DFT results

| formula | space group | system | theory | remark | result |
|---|---|---|---|---|---|
| Al | Fm-3m | N_i-V_Al complex | r2SCAN + defect scattering theory | - | dρ_0/dc (c → 0) 5.35 μΩ cm per at.% |
| Al6Re | Cmcm | rearranged defect that replaces one Al with Cl | PBEsol + defect scattering theory | not checked against measurements; only the initial slope, as a whole at.% may add far less; less reliable, as a host atom has left its site | isotropic average of the dilute-limit defect resistivity per at.% 66.8 μΩ cm per at.% |
| intermetallic Al3Lu | Pm-3m | N_i-V_Al complex | r2SCAN + defect scattering theory | not checked against measurements | dρ_0/dc (c → 0) 19.8 μΩ cm per at.% |
| cobalt silicide CoSi2 | Fm-3m | defect pair of vanadium at an interstitial site and the cobalt vacancy, in a hole beside the vacant site | PBEsol + defect scattering theory | not checked against measurements | dρ_0/dc (c → 0) 20.2 μΩ cm per at.% |
| LiAl | Fd-3m | rearranged defect that began as O on Al's site | r2SCAN + defect scattering theory | not checked against measurements; may not be converged with the cell's size; a host atom left its site as it relaxed; probably only metastable against splitting into two defects | dρ_0/dc (c → 0) 163 μΩ cm per at.% |
| ZrSi | Cmcm | interstitial N next to a vacancy of Zr | RPBE + defect scattering theory | not checked against measurements | isotropic average of the dilute-limit defect resistivity per at.% 74.9 μΩ cm per at.% |
| intermetallic RuAl | Pm-3m | rearranged defect originating from N_Al | PBEsol + defect scattering theory | not checked against measurements; a host atom left its site as it relaxed | dρ_0/dc (c → 0) 15.6 μΩ cm per at.% |
| intermetallic Al3Hf | I4/mmm | N_i-V_Hf complex, TiAl3 prototype, Pearson symbol tI8 | r2SCAN + defect scattering theory | not checked against measurements | isotropic average of the dilute-limit defect resistivity per at.% 35.4 μΩ cm per at.%; a-axis residual resistivity per atomic percent in the dilute limit 32.2 μΩ cm per at.%; out-of-plane (c-axis) residual resistivity per at.%, dilute limit 41.8 μΩ cm per at.% |
| PtAl | P213 | added Al atom, having taken the site of one Pt, which it pushed off | PBEsol + defect scattering theory | not checked against measurements; only the initial slope, as a whole at.% may add far less; may not be converged with the cell's size; a host atom left its site as it relaxed | dρ_0/dc (c → 0) 66.3 μΩ cm per at.% |
| intermetallic Cu2Al3 | P-3m1 | rearranged defect that replaces one Cu with Cl | LAK + defect scattering theory | not checked against measurements; less reliable, as a host atom has left its site | isotropic average of the dilute-limit defect resistivity per at.% 33.8 μΩ cm per at.% |
| PdAl | P213 | interstitial C next to a vacancy of Al | r2SCAN + defect scattering theory | not checked against measurements | dρ_0/dc (c → 0) 34.8 μΩ cm per at.% |
| Al5Mo | R-3c | interstitial N next to a vacancy of Al, vacancy on the 12c Al site, in a hole beside the vacant site | RPBE + defect scattering theory | not checked against measurements; probably only metastable against splitting into two defects | isotropic average of the dilute-limit defect resistivity per at.% 29.9 μΩ cm per at.% |
| rhodium silicide RhSi | P213 | C_i-V_Rh complex, in a hole beside the vacant site | LAK + defect scattering theory | not checked against measurements; only the initial slope, as a whole at.% may add far less | dρ_0/dc (c → 0) 626 μΩ cm per at.% |
| Al3Sc | Pm-3m | interstitial O next to a vacancy of Sc | PBEsol + defect scattering theory | not checked against measurements | dρ_0/dc (c → 0) 26.0 μΩ cm per at.% |
| intermetallic Al3Ti | I4/mmm | O_i-V_Al complex, vacancy on the 4d Al site, in a hole beside the vacant site, D022 structure | r2SCAN + defect scattering theory | not checked against measurements | isotropic average of the dilute-limit defect resistivity per at.% 26.3 μΩ cm per at.%; a-axis residual resistivity per atomic percent in the dilute limit 27.0 μΩ cm per at.%; out-of-plane (c-axis) residual resistivity per at.%, dilute limit 24.9 μΩ cm per at.% |
| intermetallic ZrAl | Cmcm | single additional Zr atom, in an Al site, the original Al pushed off it | RPBE + defect scattering theory | not checked against measurements; less reliable, as a host atom has left its site; may depend on the cell's size; another form may be the real one | isotropic average of the dilute-limit defect resistivity per at.% 60.2 μΩ cm per at.% |
| zirconium silicide Zr2Si | I4/mcm | O_i-V_Zr complex | PBEsol + defect scattering theory | not checked against measurements | isotropic average of the dilute-limit defect resistivity per at.% 68.1 μΩ cm per at.% |
| intermetallic Al8Mo3 | C2/m | N_i-V_Al complex, V_Al(4i) whose nearest Al neighbor lies at 2.65 Å, β = 101° | r2SCAN + defect scattering theory | not checked against measurements; only the initial slope, as a whole at.% may add far less | isotropic average of the dilute-limit defect resistivity per at.% 1800 μΩ cm per at.%; a-axis residual resistivity per atomic percent in the dilute limit 1380 μΩ cm per at.%; dilute-limit defect resistivity per at.% for current along b 2500 μΩ cm per at.%; out-of-plane (c-axis) residual resistivity per at.%, dilute limit 1580 μΩ cm per at.% |
| titanium silicide TiSi | Pnma | C_i-V_Ti complex, in a hole beside the vacant site | r2SCAN + defect scattering theory | not checked against measurements; only the initial slope, as a whole at.% may add far less | isotropic average of the dilute-limit defect resistivity per at.% 104 μΩ cm per at.%; a-axis residual resistivity per atomic percent in the dilute limit 113 μΩ cm per at.%; dilute-limit defect resistivity per at.% for current along b 102 μΩ cm per at.%; out-of-plane (c-axis) residual resistivity per at.%, dilute limit 97.9 μΩ cm per at.% |
| intermetallic Al3Zr | Pm-3m | N_i-V_Zr complex | LAK + defect scattering theory | not checked against measurements | dρ_0/dc (c → 0) 20.5 μΩ cm per at.% |
| intermetallic AuAl2 | Fm-3m | N at a vacancy of Au near Au on Al's site | PBEsol + defect scattering theory | not checked against measurements; spin-orbit coupling would change it | dρ_0/dc (c → 0) 20.3 μΩ cm per at.% |
| Al2Lu | Fd-3m | interstitial O next to a vacancy of Al | LAK + defect scattering theory | not checked against measurements | dρ_0/dc (c → 0) 36.1 μΩ cm per at.% |
| Al2Ti | Cmmm | interstitial O next to a vacancy of Al, vacancy on the 4j Al site, with the a axis shorter than b | RPBE + defect scattering theory | not checked against measurements | isotropic average of the dilute-limit defect resistivity per at.% 40.3 μΩ cm per at.% |
| Al4Ca | I4/mmm | interstitial O next to a vacancy of Al, vacancy on the 4e Al site, in a hole beside the vacant site | r2SCAN + defect scattering theory | not checked against measurements; less reliable, as a host atom has left its site | isotropic average of the dilute-limit defect resistivity per at.% 42.1 μΩ cm per at.%; a-axis residual resistivity per atomic percent in the dilute limit 23.7 μΩ cm per at.%; out-of-plane (c-axis) residual resistivity per at.%, dilute limit 78.8 μΩ cm per at.% |